Simulation summary

With r2SCAN, we obtain for YZrZn2 [P4/mmm, #123] (remark: metallic, and in good metals electrons carry most of the heat) an electronic heat conductivity λe at 300 K by the Wiedemann–Franz–Lorenz law of 13 W/m-K, a B/G of 2.20, a longitudinal elastic wave velocity (vl) of 4.59 km s⁻¹, a transverse elastic wave velocity vt of 2.44 km s⁻¹, a vm of 2.73 km s⁻¹, a θD of 298 K and an amorphous limit of the lattice thermal conductivity of 0.71 W/m-K.